DFT results

formula  system  functional  remark  result
amorphous SiO2 with 4.1 OH per nm²  etch step (*O)Si(OH)3 + H3PO4(g) → *OH + Si(OH)3(OPO(OH)2)(g) (H3PO4 breaking the last Si-O back bond; once the site has reacted with 2 H2O), at the Si that starts bonded to O at 1.61, O at 1.61, O at 1.63 and O at 1.65 Å, whose 1.63 Å bond breaks, 1.45 nm² cell  r2SCAN+rVV10  one patch of a glass that a learned potential made; one site of one small amorphous model; the surface is metastable, as it has a lower form  Si-O distance at the transition state (a bond that the reaction forms) 1.69 Å; O-H distance at the transition state (a bond that the reaction forms) 1.33 Å; O-H distance at the transition state (a bond that the reaction breaks) 1.12 Å; Si-O distance at the transition state (a bond that the reaction breaks) 2.08 Å; lower bound on the transition state's imaginary frequency 267 cm-1
H-capped silicon (100)-(2×1) surface, one H on each atom of the dimers  reaction Si-H* + Si(nPr)(OMe)3 → Si-OMe* + SiH(nPr)(OMe)2 (Si(nPr)(OMe)3 = trimethoxy(propyl)silane), 1.18 nm² supercell  r2SCAN+rVV10  -  Si-O distance at the transition state (a bond that the reaction forms) 1.84 Å; Si-H distance at the transition state (a bond that the reaction forms) 1.78 Å; Si-H distance at the transition state (a bond that the reaction breaks) 1.68 Å; Si-O distance at the transition state (a bond that the reaction breaks) 1.81 Å; lower bound on the transition state's imaginary frequency 31 cm-1; zero-point correction to the transition-state energy (relative to the separated reactants) 0.06 eV